Calculated properties

Crystal & Symmetry & Method & Theoretical fundamental gap including spin–orbit effects [eV] & Density [g/cm3] & E$_{hull}$ (compound itself excluded from the hull) [meV per atom] \\
\hline
monoclinic SrCa$_7$Zn$_8$O$_{16}$ & Cm & r2SCANh & 3.58 & 4.94 & 40 \\
triclinic Hf$_8$Ge(CN$_2$)$_{15}$N$_2$ & P1 & r2SCANh & 3.79 & 3.86 & 85 \\